Task: estimate the r²SCAN result for hexagonal Zr5Sb4 (P6_3/mcm, No. 193).
Answer: H2 mass uptake (step 1) 0.21 %